Computed values

| Formula | Functional | Remark | Static dielectric constant |
|---|---|---|---|
| silicon boron lithium oxide glass (Si0.5B0.45Li0.05O1.7) | r2SCAN | a learned potential made the glass | 3.84 |
| Te-Se-As-Sn glass (30 at.% Se, 20 at.% As and 8 at.% Sn, balance Te) | r2SCAN | a learned potential made the glass | 23.7 |
| niobium titanium silicon oxide glass (Nb0.47Ti0.47Si0.06O2.235) | r2SCAN | a learned potential made the glass | 25.1 |
| magnesium silicon boron aluminum oxide glass (Mg0.38Si0.31B0.19Al0.12O1.465) | r2SCAN | a learned potential made the glass | 6.71 |
| amorphous Ti69Nb19Hf12 oxide | r2SCAN | a learned potential made the glass | 26.2 |
| tantalum titanium lead oxide glass (Ta0.5Ti0.38Pb0.12O2.13) | r2SCAN | a learned potential made the glass | 22.4 |
| amorphous Si70B21Al9 oxynitride with 70% N | r2SCAN | a learned potential made the glass | 6.70 |
| Hf27.7Si7.8Al3.5O30.5N30.5 glass | r2SCAN | a learned potential made the glass | 21.5 |
| amorphous C46Si35B11N8 at 2.866 g/cm³ | r2SCAN | a learned potential made the glass | 13.2 |
| amorphous Zn74Si14W12 oxide | r2SCAN | a learned potential made the glass | 13.0 |
| Se-Sb-Ge glass (32 at.% Sb and 6 at.% Ge, balance Se) | r2SCAN | a learned potential made the glass | 20.2 |
| amorphous Zn65Ge25Ga10 oxide | r2SCAN | a learned potential made the glass | 11.0 |
| lanthanum titanium oxide glass (La0.57Ti0.43O1.715) | r2SCAN | a learned potential made the glass | 24.3 |
| silicon potassium aluminum oxide glass (Si0.63K0.3Al0.07O1.515) | r2SCAN | a learned potential made the glass | 5.76 |
| Si21.5Y16B2.4O39.1N21 glass | r2SCAN | a learned potential made the glass | 11.5 |
| Se-As glass (46 at.% As, balance Se) | r2SCAN | a learned potential made the glass | 11.0 |